Calculated properties

| compound | space group | method | bulk modulus B0 [GPa] |
|---|---|---|---|
| Sr6ScAl(BO3)6 | No. 148 | r2SCAN | 99 |